{"formula": "GaAgMg2Te4", "sg": "#121", "case": "under uniaxial strain of +4.5% in the [001] direction", "xc": "r²SCAN", "mean atomic volume [Å³/atom]": 32.6}